Calculated properties

compound; system; theory; result
4H-silicon carbide; complex formed by substitutional Mg on the Si site and O in an interstitial position, 4H polytype, charge 0, Cs symmetry, atom: the defect's O, with 1 C, 1 Si and 1 Mg as neighbours; r2SCAN; "Einstein wavenumber ν̃_E in the stiffest direction with the remaining atoms held fixed 963 1/cm; Einstein-oscillator wavenumber ν̃_E for one atom vibrating along its second-stiffest axis in an otherwise rigid lattice 579 1/cm; Einstein wavenumber along the softest principal axis (all other atoms fixed) 263 1/cm"
beta-silicon nitride; Si-on-N antisite defect, charge +2, C1 but nearly C3 symmetry, atom: the defect's Si, with 1 N and 3 Si as neighbours; HSE06 at r2SCAN's lattice; Einstein wavenumber ν̃_E in the stiffest direction with the remaining atoms held fixed 486 1/cm